Calculated properties

* SnHgRb₂Se₄ (I-42m): an optimally tuned hybrid (PBE-based, with a spin-orbit correction) calculated excess of the least direct gap over the band gap, by the optimally tuned hybrid 0.00 eV